Calculated properties

La4As2TeS [Imma], neutral La-site vacancy (V(La)) (next to 3 As, 1 S and 2 Te), 32-atom cell by HSE06 hybrid DFT -> N(E) within ~0.4 eV of EF 0.260 states/eV per atom
Na4AlGa3P4H4 [Cm] by r2SCAN meta-GGA (remark: doubtful) -> conduction-band effective mass 0.44 m_e
Ba5Sn2Bi [Fmmm] by r2SCAN meta-GGA -> N(E) within ~0.4 eV of EF 0.449 states/eV per atom
Ba3CrN3 [P63/m], O on the N site (O(N)), 1 in 12 by GGA-PBEsol -> substitutional energy -2.5 eV
SnGe2Si5 [P3m1], Co on the Si site (Co(Si)) (site 4 of 10), 1 in 30 by TM (remark: doubtful: it includes the strain energy of another functional's geometry) -> substitutional energy 1.7 eV
Nb5Si3 [Fmmm], Ti on the Nb site (Ti(Nb)) (11-fold site), 1 in 20 by PET-OMAD-S (machine-learned potential) -> substitutional energy -0.2 eV
Ta2NbP3 [R32] by GGA-PBEsol -> cell volume per atom 16 A^3/atom
Mg2SeTe [Cm], Sb on the Se site (Sb(Se)) (site 2 of 2), 1 in 12 by HSE06 hybrid DFT -> lattice parameter a 14.67 Å, unit-cell edge length b 4.429 Å, cell length c 7.566 Å, mean distance between the dopant and its 4 nearest neighbours 2.809 Å, change in average atomic volume 1.176 %
MgZnSi2N4 [I-4] by PBEsol+D3(BJ) -> calculated Eg 3.2 eV
Cu2SbTe3(010) surface [Cc], 14.7 Å film by r2SCAN meta-GGA -> workfunction 5.0 eV
Ni3Cu4(100) surface [C2/m], 10.8 Å film by MEAM (force field) -> surface energy 1.7 J m⁻²
WFePt2(100) surface [I4/mmm], 7.5 Å film by MS-B86bl (remark: doubtful: it includes the strain energy of another functional's geometry) -> surface energy 2.7 J m⁻²
MgAg5Zn2 [I4/mcm], neutral Ag on the Mg site (Ag(Mg)), 32-atom cell by r2SCAN meta-GGA -> N(E) within ~0.4 eV of EF 0.262 states/eV per atom
SrTeO4 [C2/c], (001) surface, 4.1 Å film by GGA-PBEsol -> ionization potential (IP) 5.8 eV
Zr2Ni12Si7 [P-3], Sb on the Si site (Sb(Si)) (6-fold site), 1 in 14 by DFT-LDA -> N(E) within ~0.4 eV of EF 0.553 states/eV per atom
CrRu5Si4 [P4/mmm] by GGA-PBEsol (remark: not the ground state; doubtful) -> near-EF spin polarization 18.31 %
Cs5AuAs2 [R-3m] by AM05 (remark: doubtful: it includes the strain energy of another functional's geometry) -> formation enthalpy -0.5 eV/atom
Sr2Sc2CuAgTe6 [Amm2] by PBE0 -> calculated Eg 1.7 eV
Cd4Hg3S5Se2 [Cm], P on the S site (P(S)) (site 4 of 5), 1 in 15 by HSE06 hybrid DFT (remark: doubtful: it includes the strain energy of another functional's geometry) -> substitutional energy 1.9 eV
Ta2WMoS8 [Imm2], As substituting for S (site 4 of 4), 1 in 16 by r2SCAN meta-GGA (remark: doubtful: it includes the strain energy of another functional's geometry) -> substitutional energy 2.0 eV
GaAl3N4 [P21], Mg on the Al site (Mg(Al)) (site 2 of 3), 1 in 12 by r2SCAN meta-GGA -> lattice parameter a 5.445 Å, unit-cell edge length b 5.048 Å, cell length c 6.288 Å, mean distance between the dopant and its 4 nearest neighbours 2.044 Å, change in average atomic volume 1.466 %
Nb6Mn7 [R-3m], (10-11) surface, 4.1 Å film by PBEsol+DMFT -> calculated Eg 0.0 eV
K2AuI2Br3 [P1] by DFT-LDA (remark: doubtful: it includes the strain energy of another functional's geometry) -> formation enthalpy -1.1 eV/atom
BaAu2Ga2 [P4/nmm] by r2SCAN meta-GGA -> lattice parameter a 4.659 Å, cell length c 10.51 Å
Ag2Ga2SeTe3 [C2] by GGA-PBEsol -> GH 18.19 GPa, VRH-averaged elastic modulus E 48.83 GPa, Voigt-Reuss-Hill Poisson ratio ν_VRH 0.342, longitudinal sound speed in the polycrystalline material 3.562 km s⁻¹, aggregate shear-wave velocity VS 1.744 km s⁻¹, θD from elastic constants 191.2 K
Ti2BN(001) surface [Cmcm], 4.5 Å film by HSE06 hybrid DFT -> calculated Eg 0.0 eV
Cs4PtO4 [C2/m], (010) surface, 9.9 Å film by HSE06 hybrid DFT (remark: doubtful: it includes the strain energy of another functional's geometry) -> surface energy 0.4 J m⁻²
Ba2ZrSnO6 [P4/mmm], neutral Ba-site vacancy (V(Ba)), 30-atom cell by r²SCAN+D3(BJ)-ATM -> net spin magnetisation per cell 2 μ_B, maximum local spin moment 0.157 μ_B
Cd4HgS3Se2 [R3m] by r2SCAN meta-GGA -> lattice parameter a 4.240 Å, cell length c 51.91 Å, volumetric mass density 5.575 g/cm3, average distance from each atom to its closest neighbor 2.580 Å, minimum interatomic distance 2.546 Å
V2Pt3S3Se7, sheet by HSE06 hybrid DFT (remark: doubtful) -> ionization potential (IP) 5.8 eV
Ta3TiV6W2 [R3m] by HSE06 hybrid DFT -> formation enthalpy -0.2 eV/atom
CaV2O6(001) surface [C2/c], 5.6 Å film by HSE06 hybrid DFT -> electron affinity 4.9 eV